DFT results

compound	symmetry	system	theory	remark	result
AgZn2I5	P1	under an applied pressure of 4.5 GPa	r2SCAN meta-GGA	-	density 5.942 g/cm^3; average nearest-neighbor distance ⟨dNN⟩ 2.577 angstrom; shortest I–X distance (X in the first shell) 2.518 angstrom; longest I–neighbour distance in the first coordination sphere 3.448 angstrom; volume strain εV -20.55 %
InGa4AsBi4	R3m	-	DFT (PBEsol)	-	elastic stiffness coefficient c33 80.06 GPa; elastic stiffness coefficient c44 17.48 GPa; VRH Poisson's ratio 0.306; longitudinal sound velocity vl (polycrystalline) 3.128 km/s; speed of sound (shear waves, polycrystal) 1.654 km/s; Debye temperature from elastic constants 175.1 K
Ba2Y2LiAg3	I4mm	-	r2SCAN meta-GGA	-	lowest zone-center optical phonon frequency (negative if imaginary) 46.32 cm⁻¹
ZrTiCu	I4mm	-	HSE06 hybrid DFT	-	D(E) averaged from about 0.2 eV below to about 0.2 eV above EF 0.441 states/eV per atom; average Fermi velocity 3.952 10⁵ m/s
CoAl2	Fm-3m	-	DFT (PBEsol)	-	D(E) averaged from about 0.2 eV below to about 0.2 eV above EF 0.625 states/eV per atom; average Fermi velocity 5.674 10⁵ m/s; GH 52.58 GPa; polycrystalline Young's modulus (Hill) 138.4 GPa; elastic stiffness coefficient c11 203.6 GPa; elastic stiffness coefficient c12 85.79 GPa
NaNbO3	R3m	-	r2SCAN meta-GGA	-	largest normal-mode wavenumber at the simulation cell's Brillouin-zone center 949.3 cm⁻¹
TaNiSi	P-6m2	-	DFT-LDA	-	formation energy -0.59 eV per atom
Co2C	Pnnm	-	DFT (PBEsol)	without LO-TO splitting	highest-frequency Γ mode without LO–TO splitting 710 cm⁻¹